Calculated properties

compound & space group & system & theory & remark & result \\
\hline
monoclinic zirconia & - & (Ta_Zr–V_Zr) defect complex, charge -3, atom: O with 1 Ta at 1.89 Å and 1 Zr at 2.00 Å, 1.9 Å from the defect & r²SCAN & - & net Bader charge on O in the ground state -1.14 e; change in O Bader charge relative to the perfect crystal 0.16 e \\
silver (Ag) & Fm-3m, No. 225 & vacancy-assisted lithium migration, substitutional on the Ag site, paired with V_Ag & optB86b-vdW on r2SCAN geometries & the same calculation in r2SCAN missed its lab check on differences between solutes & intrinsic diffusion activation energy (equilibrium vacancies) 1.56 eV; Ea for diffusion at constant cv 0.61 eV \\